BrN2Nd3Se (#62) by r²SCAN+rVV10 shifted to the HSE06 gap -> refractive index along the a axis at 589 nm 2.63, b-axis refractive index at 589 nm 2.64, RI at 589 nm (along c) 2.69
Ti6IrGa (Pm-3) by r²SCAN -> interband part of Im ε(ω) at a photon energy of 0.5 eV 75, interband part of Im ε(ω) at a photon energy of 0.75 eV 56, interband part of Im ε(ω) at a photon energy of 1 eV 50, interband part of Im ε(ω) at a photon energy of 1.25 eV 46, interband part of Im ε(ω) at a photon energy of 1.5 eV 36, interband part of Im ε(ω) at a photon energy of 2 eV 24
InRhSc (#189) by r²SCAN -> indium 5p occupation number per atom 2.3, In 5p-band center vs. EF (occupied states) -2.71 eV
AgCl6InTl (#5) by HSE06 -> theoretical Eg 1.10 eV